Simulation summary

Compound; Space group; System; Method; Remark; Result
ZnSb2F12; P-1; (011) surface, ending in F over F and F; r2SCAN+rVV10; -; "E − E_VBM of occupied surface states 0.65 eV; mean of the two principal surface stresses (tension positive) 0.3 N/m"
rhombohedral CuGeO₃; R-3; (11-20) slab, top layer O, then O and Ge; r²SCAN; -; "E − E_VBM of occupied surface states 0.35 eV; mean of the two principal surface stresses (tension positive) 0.8 N/m"
Ni2TiO4; Fd-3m; (100) surface, ending in half a plane of Ni2O4 over Ti; r2SCAN+U; -; "E − E_VBM of occupied surface states 0.11 eV; offset of the empty surface band minimum below the bulk CBM 0.24 eV; mean of the two principal surface stresses (tension positive) -0.5 N/m"
orthorhombic BaCu₂Ge₂O₇; Pnma; (0 0 1) slab, top layer 2 O, then 2 Cu; r²SCAN; -; "E − E_VBM of occupied surface states 0.17 eV; offset of the empty surface band minimum below the bulk CBM 0.44 eV; mean of the two principal surface stresses (tension positive) -0.3 N/m"
alpha-cristobalite SiO₂; P4₁2₁2; (1 0 0) slab, top layer O, then Si; r²SCAN; -; "E − E_VBM of occupied surface states 2.37 eV; offset of the empty surface band minimum below the bulk CBM 0.75 eV; mean of the two principal surface stresses (tension positive) 0.0 N/m"
trigonal Fe₂ScF₉; P-3m1; (01-11) slab, top layer a half-occupied layer of F, then Fe₂ScF₆; r2SCAN+U; -; "E − E_VBM of occupied surface states 1.53 eV; offset of the empty surface band minimum below the bulk CBM 0.50 eV; mean of the two principal surface stresses (tension positive) 0.7 N/m"
orthorhombic Sm₃InS₆; Pnnm; (0 1 0) slab, top layer a half-occupied layer of In, then S; r²SCAN; 4f levels left out; "E − E_VBM of occupied surface states 0.49 eV; mean of the two principal surface stresses (tension positive) -0.7 N/m"
trigonal K₂TiF₆; P-3m1; (01-11) slab, top layer 2 F, then F; r²SCAN; -; "E − E_VBM of occupied surface states 0.21 eV; mean of the two principal surface stresses (tension positive) 0.4 N/m"
rhombohedral Y₂(SO₄)₃; R-3c; (10-14) slab, top layer YO₂, then O; r²SCAN; -; "E − E_VBM of occupied surface states 0.47 eV; offset of the empty surface band minimum below the bulk CBM 0.43 eV; mean of the two principal surface stresses (tension positive) 0.4 N/m"
t-ZrO₂; -; (1 0 0) slab, top layer ZrO₂, then ZrO₂; r²SCAN; -; "E − E_VBM of occupied surface states 0.13 eV; offset of the empty surface band minimum below the bulk CBM 0.54 eV; mean of the two principal surface stresses (tension positive) 2.5 N/m"
Ca6As3P; P21/c; (001) surface, ending in half a plane of Ca2As2 over 2 Ca, AsP, 2 Ca and Ca2As2; r2SCAN+rVV10; -; "E − E_VBM of occupied surface states 0.32 eV; offset of the empty surface band minimum below the bulk CBM 0.39 eV; mean of the two principal surface stresses (tension positive) -0.4 N/m"
Ruddlesden-Popper Ba2SnO4; I4/mmm; (110) surface, ending in half a plane of O over Ba2SnO2; r²SCAN; -; "E − E_VBM of occupied surface states 0.34 eV; offset of the empty surface band minimum below the bulk CBM 0.40 eV; mean of the two principal surface stresses (tension positive) 0.6 N/m"
tetragonal MgIn₂O₄; P4₁22; (2 1 0) slab, top layer a half-occupied layer of Mg₂O₄, then MgIn₃O₄; r²SCAN; -; "E − E_VBM of occupied surface states 0.63 eV; mean of the two principal surface stresses (tension positive) 0.8 N/m"
2H-CuScO₂; P6₃/mmc; (10-10) slab, top layer CuO₂, then 2 Sc; r²SCAN; -; "E − E_VBM of occupied surface states 0.19 eV; mean of the two principal surface stresses (tension positive) 0.6 N/m"
tetragonal Mg₂TiO₄; -; (1 1 0) slab, top layer a half-occupied layer of Mg, then MgTiO₃; r²SCAN; -; "E − E_VBM of occupied surface states 0.33 eV; mean of the two principal surface stresses (tension positive) 0.7 N/m"
rhombohedral Li₈PbO₆; R-3; (2-1-13) slab, top layer Li, then Li, Li and 2 O; r²SCAN; -; "E − E_VBM of occupied surface states 0.25 eV; offset of the empty surface band minimum below the bulk CBM 0.63 eV; mean of the two principal surface stresses (tension positive) 1.7 N/m"
monoclinic C₆H₄Cl₂CuN₂S; P2₁/m; (1 0 0) slab, top layer 2 Cl, then C₄N₂H₂S; r2SCAN+rVV10; -; "E − E_VBM of occupied surface states 0.17 eV; mean of the two principal surface stresses (tension positive) 0.0 N/m"
Mg3N2; R-3c; (0001) surface, ending in N over 3 Mg; r²SCAN; -; "E − E_VBM of occupied surface states 0.37 eV; offset of the empty surface band minimum below the bulk CBM 0.29 eV; mean of the two principal surface stresses (tension positive) -1.4 N/m"
KBe2B3O7; C2/c; (11-2) surface, ending in KBeO over Be; r²SCAN; -; "E − E_VBM of occupied surface states 1.63 eV; offset of the empty surface band minimum below the bulk CBM 0.29 eV; mean of the two principal surface stresses (tension positive) -0.2 N/m"
rhombohedral Ba₂TeSe; R-3m; (10-11) slab, top layer a half-occupied layer of Se, then Ba; r2SCAN+rVV10; -; "E − E_VBM of occupied surface states 0.26 eV; mean of the two principal surface stresses (tension positive) -0.3 N/m"
NaCl-type BaTe; -; (2 1 0) slab, top layer a half-occupied layer of BaTe, then BaTe; r2SCAN+rVV10; -; "E − E_VBM of occupied surface states 0.25 eV; mean of the two principal surface stresses (tension positive) 0.4 N/m"
Sc2VO4(AsO4); I-4m2; (100) surface, ending in 2 O over Sc2VO4As; r²SCAN; -; "E − E_VBM of occupied surface states 0.38 eV; mean of the two principal surface stresses (tension positive) 2.0 N/m"
triclinic Y₃NbO₇; P-1; (-1 1 2) slab, top layer O, then O and O; r²SCAN; -; "E − E_VBM of occupied surface states 0.27 eV; mean of the two principal surface stresses (tension positive) 3.0 N/m"
tetragonal Ba₃Mo₂O₇; I4/mmm; (1 0 0) slab, top layer Ba₃Mo₂O₇, then Ba₃Mo₂O₇; r2SCAN+U; -; "E − E_VBM of occupied surface states 0.31 eV; mean of the two principal surface stresses (tension positive) 1.0 N/m"
tetragonal CdSiN₂; I-42d; (1 0 1) slab, top layer a half-occupied layer of N, then Cd; r²SCAN; -; "E − E_VBM of occupied surface states 0.34 eV; offset of the empty surface band minimum below the bulk CBM 0.26 eV; mean of the two principal surface stresses (tension positive) -0.1 N/m"
monoclinic BaSc₄Si₅O₁₇; P2₁/m; (1 0 0) slab, top layer 2 O, then Sc₂O₇; r²SCAN; -; "E − E_VBM of occupied surface states 0.76 eV; offset of the empty surface band minimum below the bulk CBM 0.18 eV; mean of the two principal surface stresses (tension positive) 2.0 N/m"
CaMgP2O7; P-1; (100) surface, ending in O over O; r²SCAN; -; "E − E_VBM of occupied surface states 0.80 eV; mean of the two principal surface stresses (tension positive) 1.2 N/m"
tetragonal Cs₃CdCl₅; I4/mcm; (1 0 1) slab, top layer a half-occupied layer of Cl, then Cs; r2SCAN+rVV10; -; "E − E_VBM of occupied surface states 0.77 eV; mean of the two principal surface stresses (tension positive) 0.1 N/m"
trigonal Cs₂HfF₆; P-3m1; (01-11) slab, top layer 2 F, then F; r²SCAN; -; "E − E_VBM of occupied surface states 0.18 eV; mean of the two principal surface stresses (tension positive) 0.2 N/m"
Tm6ReO12; R-3; (21-34) surface, ending in O (out of Tm6ReO12) over Tm6ReO11 (out of Tm6ReO12) and Tm6ReO12; r²SCAN; 4f levels left out; "E − E_VBM of occupied surface states 0.32 eV; mean of the two principal surface stresses (tension positive) 0.2 N/m"
monoclinic Lu₂ZnO₄; C2/m; (0 0 1) slab, top layer O, then Lu; r²SCAN; -; "E − E_VBM of occupied surface states 0.20 eV; mean of the two principal surface stresses (tension positive) 1.2 N/m"
tetragonal Ba₃Sn₂; P4₃2₁2; (0 0 1) slab, top layer Ba, then Sn; r²SCAN; -; "E − E_VBM of occupied surface states 0.14 eV; offset of the empty surface band minimum below the bulk CBM 0.26 eV; mean of the two principal surface stresses (tension positive) 0.2 N/m"